Computed values

compound  case  functional  remark  transition-state energy relative to the separately adsorbed products [eV]
BH(a) → B(a) + H(a) on the Mo(110) surface predosed with chlorine to a coverage of 8.9 atoms/nm²  surface cell area 1.12 nm²  rev-vdW-DF2  this method missed its lab check on clean surfaces' barriers; the surface itself rearranges; the layer rearranges into a higher form than its reference, and a lower one may exist; an adsorbed atom has sunk below the surface; the barrier may be too high, as the path starts above the reactants' lowest state  0.63